Computed values

a (110)-oriented FeIr₅In₄ surface in #123 (t_film = 8.5 Å) was studied in hybrid DFT (HSE06) (remark: doubtful), where its work function equals 4.6 eV.
The (001) surface of β-SbO2 in C2/c (9.1 Å film) was studied in DFT (LDA), where its work function equals 5.7 eV.
The (100) surface of Ti5WGe2Si2 in Cmmm (5.3 Å film) was studied in DFT-PBEsol, where its work function equals 3.9 eV.
Within DFT-PBEsol, the (100) surface of K2PdTe2 in Immm (8.0 Å film) is found to have a work function of 3.3 eV.
A neutral Sb vacancy (site 3 of 4) in a sheet of Sb4STe5 (20-atom cell) was studied in rev-vdW-DF2 (remark: doubtful), where its work function equals 5.4 eV.
Within r²SCAN+D3(BJ)-ATM, a (110)-oriented IrPtSi surface in #216 (t_film = 8.0 Å) is found to have a work function of 5.1 eV.
Within DFT-PBEsol, a (110)-oriented ordered NbW₀.₅Mo₀.₅ surface in #216 (t_film = 4.5 Å) is found to have a work function of 4.5 eV.
Within WC, a (100)-oriented LaTi₂Rh₂ surface in #139 (t_film = 8.5 Å) is found to have a work function of 3.6 eV.
Within hybrid DFT (HSE06), a (112̄0)-oriented TaMo₂C surface in #194 (t_film = 6.0 Å) (remark: doubtful: the cells may differ in a second way, such as a distortion that only some of them made, so their differences needn't come from the stated change) is found to have a work function of 3.6 eV.
The (11-20) surface of SrPtSb in P-6m2 (6.8 Å film) was studied in DFT (r2SCAN), where its work function equals 3.8 eV.
The (101) surface of Hf2Au2In in P42/mnm (10.2 Å film) was studied in r²SCAN+rVV10+SOC, where its work function equals 4.1 eV.
Within DFT-PBEsol, a (110)-oriented L21 TaCo₂Ga surface (t_film = 8.3 Å) is found to have a work function of 4.7 eV.
a (110)-oriented Li₂CdSb surface in #225 (t_film = 7.1 Å) was studied in DFT (LDA), where its work function equals 3.9 eV.
Within HISS+SOC, a neutral Se vacancy in a sheet of PtPdTe3Se (24-atom cell) (remark: doubtful) is found to have a work function of 5.8 eV.
Ge_Bi in a sheet of SnBiSbTe₄ (1/4 substitution) was studied in rVV10, where its work function equals 5.2 eV.
Within PBEsol+D3(BJ), a (100)-oriented SrZnGa₂Sn surface in #44 (t_film = 8.9 Å) is found to have a work function of 3.9 eV.